{"compound": "Hg2SnSiAs4", "space_group": "I-4, no. 82", "method": "r2SCAN+rVV10", "atomic volume [A^3/atom]": 25.9}
{"compound": "KLi2YI6 (potassium lithium yttrium iodide)", "space_group": "R3, no. 146", "method": "r2SCAN+rVV10", "atomic volume [A^3/atom]": 36.8}